Computed values

[BEEF-vdW] (010) Tl3SeF surface (#11), 6.3 Å film (remark: doubtful: it includes the strain energy of another functional's geometry): surface energy = 0.17 J/m2
[DFT-LDA] (110) Pd2YMg surface (#123), 9.5 Å film (remark: doubtful: it includes the strain energy of another functional's geometry): surface energy = 1.18 J/m2
[DFT (PBEsol)] (110) BiSrBS4 surface (#12), 11.2 Å film (remark: doubtful: the cell, or its vacuum, may be too small for this result): surface energy = 0.38 J/m2
[SG4] (110) LaTeO4F surface (#12), 11.8 Å film (remark: doubtful: it includes the strain energy of another functional's geometry): surface energy = 0.39 J/m2
[HSE06 hybrid DFT] (100) AuRa2O3 surface (#71), 7.7 Å film (remark: doubtful: it includes the strain energy of another functional's geometry): surface energy = 0.73 J/m2
[vdW-DF-C09] (100) GaBaLiP2 surface (#12), 10.8 Å film (remark: doubtful: it includes the strain energy of another functional's geometry): surface energy = 1.15 J/m2
[r2SCAN meta-GGA] (110) NiIrSi surface (#216), 3.8 Å film: surface energy = 2.35 J/m2
[DFT-LDA] (0001) Ni3Ge2 surface (#166), 6.1 Å film (remark: doubtful: it includes the strain energy of another functional's geometry): surface energy = 1.88 J/m2
[DFT-LDA] MgPbS2 (R-3m), (11-20) surface, 9.7 Å film (remark: doubtful: it includes the strain energy of another functional's geometry): surface energy = 0.82 J/m2
[r2SCAN meta-GGA] NaLiNb2Se4 (P-3m1), (10-10) surface, 9.1 Å film: surface energy = 1.07 J/m2
[r2SCAN meta-GGA] (010) In2Pd3As surface (#36), 10.2 Å film (remark: doubtful: it includes the strain energy of another functional's geometry): surface energy = 0.95 J/m2
[r2SCAN+SOC] (110) Pt5TiMg4 surface (#123), 4.1 Å film (remark: doubtful: it includes the strain energy of another functional's geometry): surface energy = 1.54 J/m2
[MACE-MPA-0 (machine-learned potential)] (010) Al5Pd2Ba surface (#71), 11.0 Å film: surface energy = 0.95 J/m2
[HSE06 hybrid DFT] (11-20) AuPd2Pt surface (#12), 4.2 Å film (remark: doubtful: it includes the strain energy of another functional's geometry): surface energy = 1.59 J/m2
[HSE06 hybrid DFT] Nb2NiGe2 (C2/m), (001) surface, 8.2 Å film (remark: doubtful: it includes the strain energy of another functional's geometry): surface energy = 2.07 J/m2
[r2SCAN meta-GGA] (110) Au2Yb surface (#139), 7.8 Å film: surface energy = 0.80 J/m2
[HSE06 hybrid DFT] Hf2MnRh (P4/mmm), (110) surface, 4.5 Å film (remark: doubtful: it includes the strain energy of another functional's geometry): surface energy = 1.68 J/m2
[r2SCAN+rVV10] YNiIn (P-62m), (10-10) surface, 19.1 Å film: surface energy = 1.71 J/m2
[PET-OMAD-S (machine-learned potential)] (101) scheelite-type calcium molybdate surface (#88), 9.5 Å film: surface energy = 0.58 J/m2
[r2SCAN+D3(BJ)] Li4CuNCl2 (Immm), (100) surface, 7.2 Å film: surface energy = 1.07 J/m2
[r2SCAN meta-GGA] (111) Sc6Si2C surface (#225), 5.0 Å film: surface energy = 1.27 J/m2
[r2SCAN meta-GGA] (11-20) Sr2Ba5 surface (#166), 10.2 Å film: surface energy = 0.34 J/m2
[r2SCAN+rVV10] (11-20) FeBaO6I surface (#149), 5.2 Å film (remark: not the ground state): surface energy = 0.85 J/m2
[MEAM (force field)] (0001) Ni3Co4 surface (#176), 5.9 Å film: surface energy = 1.70 J/m2
[GAM] Co4Ni (Immm), (001) surface, 12.2 Å film (remark: doubtful: it includes the strain energy of another functional's geometry): surface energy = 2.77 J/m2
[MS0] (100) Pb6MgS7 surface (#12), 12.9 Å film (remark: doubtful: it includes the strain energy of another functional's geometry): surface energy = 0.23 J/m2
[DFT (PBEsol)] Ti4IrCo (P4/mmm), (110) surface, 8.5 Å film: surface energy = 2.28 J/m2
[DFT-LDA] (10-10) TaHfN2 surface (#164), 10.3 Å film (remark: doubtful: it includes the strain energy of another functional's geometry): surface energy = 0.62 J/m2
[DFT-LDA] RbMnSe2 (I-4m2), (100) surface, 7.9 Å film (remark: doubtful: it includes the strain energy of another functional's geometry): surface energy = 0.47 J/m2
[PET-OMat-S (machine-learned potential)] (110) calcium silicon nitride surface (#122), 5.5 Å film: surface energy = 1.39 J/m2
[r2SCAN+rVV10] (010) W2VGeSi5 surface (#42), 6.8 Å film (remark: doubtful: it includes the strain energy of another functional's geometry): surface energy = 2.70 J/m2
[DFT (PBEsol)] (11-20) ordered Ca2NCl0.5I0.5 surface (#166), 9.2 Å film: surface energy = 0.82 J/m2